Computed values

Crystal, Symmetry, System, Theory, Result, experiment
γ-MgH₂, Pbcn, -2% (001) biaxial strain, DFT (PBE), longest Mg bond length in the first coordination shell 1.971 angstrom; relative change in the (001) interplanar spacing 1.069 %, -
wurtzite ZnSe, P63mc, -, DFT (PBE), cell parameter a 4.050 angstrom; lattice constant c 6.652 angstrom; density 5.073 g/cm3; average distance from each atom to its closest neighbor 2.483 angstrom; d_min(Se–first shell) 2.483 angstrom; longest Se bond length in the first coordination shell 2.489 angstrom, "a = 4, c = 6.54 Å (wurtzite, 300 K), density 5.26 g/cm³ (wurtzite, 300 K)"